compound	symmetry	functional	remark	intrinsic conductivity per relaxation time σ/τ at 300 K along the least conductive axis [×10¹⁸ per Ω m s]	intrinsic conductivity per relaxation time σ/τ at 600 K along the least conductive axis [×10¹⁸ per Ω m s]	intrinsic conductivity per relaxation time σ/τ at 900 K along the least conductive axis [×10¹⁸ per Ω m s]
Ag₂HgGeSe₃S	Cm, No. 8	r2SCAN + spin-orbit coupling	The undoped crystal's own electrons and holes change the coefficient by 10 μV/K or more up to 10¹⁹ per cm³ at 600 K and up to 10²⁰ at 900 K, and the second set's often at heavier doping and lower temperature too. Those values, of which some even have their sign reversed, hang on the gap, and on giving electrons and holes the same relaxation time. r2SCAN usually makes a gap too narrow. HSE06 gives these bands a gap of 0.82 eV	0.0019	0.13	0.70